Computed values

Hf3Rh6Zn2Ga [Immm], at 10 GPa / DFT-PBEsol / density of states within about 0.4 eV of the Fermi level 0.425 states/eV per atom
monoclinic La₃PSSe [C2] / DFT-r2SCAN / density of states within about 0.4 eV of the Fermi level 0.458 states/eV per atom / highest zone-centre vibration of the computed cell 268.9 cm⁻¹ / energy of mixing from La3PSe2 and La3PS2 in the Immm structure 4.913 meV/atom
monoclinic PdPt₂Sc₂Zr [C2/c], +2% biaxial strain in the (001) plane / DFT-PBEsol / density of states within about 0.4 eV of the Fermi level 0.523 states/eV per atom / energy relative to the unstrained cell 10.97 meV/atom / mean in-plane stress, positive in tension 4.698 GPa
HfZrTaN3 [C2/c] / LDA (VWN) / density of states within about 0.4 eV of the Fermi level 0.354 states/eV per atom
monoclinic Au₁₀InSn [C2/m] / DFT-r2SCAN / density of states within about 0.4 eV of the Fermi level 0.290 states/eV per atom
Y4Pb7Ge [Cm] / optB88-vdW (remark: doubtful) / density of states within about 0.4 eV of the Fermi level 0.571 states/eV per atom
hcp aluminum / WC / density of states within about 0.4 eV of the Fermi level 0.417 states/eV per atom
orthorhombic CoIr [Fddd] / DFT (LDA) / density of states within about 0.4 eV of the Fermi level 1.416 states/eV per atom / spin polarisation near the Fermi level -12.37 % / largest spin moment on one atom 0.788 μB
orthorhombic IrPtRhTi [Pmmm] / WC / density of states within about 0.4 eV of the Fermi level 0.566 states/eV per atom
orthorhombic dititanium carbide [Pbcn] / HSEsol / density of states within about 0.4 eV of the Fermi level 0.478 states/eV per atom
Hf2ZrTiN2 [Amm2] / DFT-PBEsol / density of states within about 0.4 eV of the Fermi level 0.474 states/eV per atom
monoclinic BTa₂Zr [C2/m] / AM05 / density of states within about 0.4 eV of the Fermi level 0.713 states/eV per atom
InTaTe4 [P2/c] / DFT-r2SCAN / density of states within about 0.4 eV of the Fermi level 0.382 states/eV per atom
MnHfSb2 [P-3m1] / DFT-PBEsol / density of states within about 0.4 eV of the Fermi level 0.699 states/eV per atom / spin polarisation near the Fermi level -12.04 % / largest spin moment on one atom 3.130 μB
trigonal S₇SeTi₂W₂ [P3m1], +3% biaxial strain in the (0001) plane, other dimensions held / r²SCAN+SOC / density of states within about 0.4 eV of the Fermi level 0.304 states/eV per atom
rhombohedral B₆Si [R-3m] / DFT-PBEsol / density of states within about 0.4 eV of the Fermi level 0.145 states/eV per atom / highest zone-centre vibration of the computed cell 987.8 cm⁻¹